First-principles data

[TASK] H_i point defect near the interface of a-HfO2 on a-InGa3Zn2O8, host a-HfO2, depth from interface 2: 3.8 Å, bonded neighbors: 1 O at q = +1, 3 Hf at q = -1 (remark: one site in one model; a metastable level in HSE06; includes a wider rearrangement of the stack; the same calculation in HSE06 missed its lab check): Et − Ev (0/-1), a-InGa3Zn2O8 = 1.07 eV
[TASK] H_i point defect near the interface of a-Al2O3 on a-InGa3Zn2O8, 0.6 Å inside a-InGa3Zn2O8 from interface 1, coordinated by 1 O (q = +1) or by 1 Ga and 1 Zn (q = -1) (remark: one site in one model; a metastable level in HSE06; the glass itself may hold the carrier; the H stays a proton, with its electrons on the stack's own atoms; not converged with the cell's size; its depth differs with its charge; the same calculation in HSE06 missed its lab check): Et − Ev (0/-1), a-InGa3Zn2O8 = 0.83 eV